Computed values

[DFT (PBEsol)] PtAgCu2 in P4/mmm (remark: doubtful): mean magnitude of the group velocity on the Fermi surface = 8.186 10⁵ m/s
[revPBE] simple cubic Bi in Pm-3m, no. 221 (remark: doubtful): mean magnitude of the group velocity on the Fermi surface = 16.02 10⁵ m/s
[DFT (PBE)] InAl2 in I4/mmm, no. 139, at 4 GPa: mean magnitude of the group velocity on the Fermi surface = 12.59 10⁵ m/s
[DFT (PBEsol)] TaSiCSn in Pmm2, no. 25 (remark: doubtful): mean magnitude of the group velocity on the Fermi surface = 3.163 10⁵ m/s
[DFT (PBE)] NbInS2 in P-6m2, no. 187 (remark: doubtful): mean magnitude of the group velocity on the Fermi surface = 4.602 10⁵ m/s
[rev-vdW-DF2] CuSnO2 in P4mm, no. 99: mean magnitude of the group velocity on the Fermi surface = 3.665 10⁵ m/s
[LDA (VWN)] CuI in Fm-3m: mean magnitude of the group velocity on the Fermi surface = 4.038 10⁵ m/s
[DFT-LDA] CdI2-type PtSe2 (remark: doubtful): mean magnitude of the group velocity on the Fermi surface = 4.372 10⁵ m/s